{"compound": "Ti₂ZnN", "space_group": "P6₃/mmc", "method": "r2SCAN", "S11 + S12 at 0 K [1/TPa]": 3.08, "elastic compliance S13 at 0 K [1/TPa]": -0.98, "elastic compliance S33 at 0 K [1/TPa]": 4.50}
{"compound": "TiAs", "space_group": "P6₃/mmc", "method": "r2SCAN", "S11 + S12 at 0 K [1/TPa]": 5.15, "elastic compliance S13 at 0 K [1/TPa]": -2.20, "elastic compliance S33 at 0 K [1/TPa]": 6.61}
{"compound": "Nb3AsTe3", "space_group": "P63/m", "method": "r2SCAN", "S11 + S12 at 0 K [1/TPa]": 8.30, "elastic compliance S13 at 0 K [1/TPa]": -3.35, "elastic compliance S33 at 0 K [1/TPa]": 11.4}
{"compound": "AlTiN2", "space_group": "P4/mmm", "method": "r2SCAN", "S11 + S12 at 0 K [1/TPa]": 1.87, "elastic compliance S13 at 0 K [1/TPa]": -0.73, "elastic compliance S33 at 0 K [1/TPa]": 2.91}